First-principles data

## ZnInGaO4 (space group R3m), As on In's site, ordered model, neutral, 1e20 defects/cm³
r²SCAN + T-matrix and Boltzmann transport results
remark: this method missed its lab check; the real, disordered material conducts heat much less well
lattice thermal conductivity perpendicular to the c axis at 300 K: 22.3 W/(m K)
lattice thermal conductivity along the c axis at 300 K: 17.7 W/(m K)